At the WC level, Cd2SO (Pmc2_1, orthorhombic) shows a ΔE_mix vs. P63mc CdS and P63mc CdO of 28.09 meV/atom.
According to vdW-DF-cx, Cd4S3O (Cm) (remark: doubtful: it includes the strain energy of another functional's geometry) has a ΔE_mix vs. P63mc CdS and P63mc CdO of 47.11 meV/atom.
According to vdW-DF-cx, Cd4SO3 (Cm, monoclinic) (remark: doubtful: it includes the strain energy of another functional's geometry) has a ΔE_mix vs. P63mc CdS and P63mc CdO of 50.00 meV/atom.